DFT results

| Formula | Space group | Case | Functional | Remark | Result |
|---|---|---|---|---|---|
| Cs6Cu2SO | P-3m1, No. 164 | - | DFT (PBEsol) | - | volume 45.6 Å³ per atom |
| PdNiGeSi | Pmn21, No. 31 | - | DFT (PBE) | - | volume 14.5 Å³ per atom |
| Na4ZrCO6 | C2, No. 5 | - | DFT (PBE) | - | lattice constant a 11.17 Å; lattice constant b 6.027 Å; lattice constant c 6.313 Å; density 2.721 g/cm³; mean distance to the nearest neighbour 1.832 Å; β of the conventional cell 123.2 ° |
| epsilon-W2C | - | neutral tungsten vacancy (V_W), 27-atom cell, W-rich | rVV10 | doubtful: it includes the strain energy of another functional's geometry | formation energy 1.12 eV |
| Hf5TiC6 (100) surface | C2/m, No. 12 | 9.7 Å film | DFT (PBE) | doubtful: it includes the strain energy of another functional's geometry | surface energy 3.66 J/m² |
| Cd8Zn3HgS2Se10 | P1 | Sb substituting for Se (site 4 of 10), 1 in 10 | MACE-MPA-0 (machine-learned potential) | - | substitution energy 1.60 eV |
| LaScTa2O8 | P1, No. 1 | phosphorus incorporated on the oxygen sublattice (P_O) (site 3 of 8), 1 in 16 | DFT (PBE) | doubtful: it includes the strain energy of another functional's geometry | substitution energy 6.41 eV |
| RuGa3 | P42/mnm | (100) surface, 6.4 Å film | DFT (LDA) | - | mean distance to the nearest neighbour 2.415 Å; distance between the film's outermost nuclei 5.051 Å; shortest distance between two atoms 2.357 Å |